r2SCAN+rVV10 gives Sn7Hf5O24 [P2] a net magnetic moment μ of 0.00 μB/atom.

r2SCAN+rVV10 predicts that CdBeSe2 [Pna21] has a net magnetic moment μ of 0.00 μB/atom.

DFT-r2SCAN predicts that Ba2NdCu3O6 [P4/mmm] (remark: 4f moments left out) has a net magnetic moment μ of 0.00 μB/atom.

DFT-r2SCAN gives Al (aluminum) [Immm] a net magnetic moment μ of 0.00 μB/atom.

DFT-r2SCAN gives YLuCaO4 [Pnma] a net magnetic moment μ of 0.00 μB/atom.

r2SCAN+rVV10 gives MgCsP [P4/nmm] a net magnetic moment μ of 0.00 μB/atom.

DFT-r2SCAN predicts that LiRh6In5 [Immm] has a net magnetic moment μ of 0.00 μB/atom.

r2SCAN+rVV10 predicts that La3ScS [P4/nmm] (remark: the magnetic order is undecided) has a net magnetic moment μ of 0.11 μB/atom.

DFT-r2SCAN predicts that GdSn22TaO48 [Cmm2] (remark: the magnetic order is undecided) has a net magnetic moment μ of 0.10 μB/atom.

HSE06+D3 predicts that AlTe [C2/m] has a net magnetic moment μ of 0.00 μB/atom.

DFT-HSE06 predicts that PdMgTeO6 [P312] has a net magnetic moment μ of 0.00 μB/atom.

HSEsol gives HfSc2MgCa2O8 [P2_1/c] a net magnetic moment μ of 0.00 μB/atom.